Task: estimate the RPBE//r2SCAN+rVV10 result for the reaction Al* + 3 F* + 3 C2H6(g) → Al vacancy + Al(C2H5)3(g) + 3 HF(g) at a top Al atom (originally bonded to 5 F) on five-coordinate site of α-AlF3(01-12) (simulation cell with a 1.92 nm² cross-section parallel to the surface) (remark: r2SCAN+rVV10 missed its lab check on which materials etch).
Answer: overall reaction energy per atom removed 9.23 eV

Task: estimate the RPBE//r2SCAN+rVV10 result for the etch reaction HfF4(s) + 3 CF3COOH(g) → HfF(CF3COO)3(g) + 3 HF(g) of bulk HfF4 in C2/c (remark: only r2SCAN+rVV10 has a lab check's verdict).
Answer: overall reaction energy per atom removed 1.72 eV

Q: What does HSE06-D3(BJ)//r2SCAN+rVV10 give for the reaction Al* + 3 F* + 2 HCOOH(g) → Al vacancy + AlF(HCOO)2(g) + 2 HF(g) at a top Al atom (originally bonded to 2 O and 2 F) on amorphous Al2O3 surface with an F coverage of 7.2 nm⁻² (simulation cell with a 1.11 nm² cross-section parallel to the surface) (remark: r2SCAN+rVV10 missed its lab check on which materials etch; one patch of a glass that a learned potential made; the surface is metastable, as it has a lower form)?
A: The overall reaction energy per atom removed is 3.00 eV.

Task: estimate the r2SCAN+rVV10 result for the reaction Hf* + 4 F* + 2 pyridine(g) → Hf vacancy + HfF4(py)2(g) (py = pyridine) at a top Hf atom (originally bonded to 5 F and 1 O) on amorphous HfO2 surface with an F coverage of 6.7 nm⁻² (simulation cell with a 1.19 nm² cross-section parallel to the surface) (remark: not checked against measurements; one patch of a glass that a learned potential made; the surface is metastable, as it has a lower form).
Answer: overall reaction energy per atom removed 2.04 eV